Calculated properties

Mo2NbW8 (space group C2/m), at 6 GPa | optPBE-vdW | V/N 16.0 Å^3/atom
Ga2AlPAs2 (space group Imm2, orthorhombic) | GGA-PBEsol | V/N 21.9 Å^3/atom
Pb3CdTe4 (space group P-43m, cubic) | LDA | V/N 42.7 Å^3/atom
Mg2SSe (space group Pmmn, orthorhombic) | GGA-PBEsol | V/N 18.8 Å^3/atom
Hf2CoRh (space group P4/mmm) | PET-OMat-S (machine-learned potential) | V/N 16.5 Å^3/atom
Zr4FeCu3 (space group P4/mmm, tetragonal) | GGA-PBEsol | V/N 16.5 Å^3/atom
RbCdCl2Br (space group P4/mmm), -1% uniaxial strain along [001] | r²SCAN0 | V/N 29.6 Å^3/atom
D019 Ti3In | optB86b-vdW | V/N 17.7 Å^3/atom